Simulation summary

an O vacancy with added 2 F near the interface of amorphous HfO2 on amorphous In2O3, 6.5 Å into the amorphous In2O3 from interface 1
functional: HSE06 hybrid DFT
remark: one site in one model; this method missed its lab check
(+1/0) charge transition level above the a-In2O3 VBM: 1.01 eV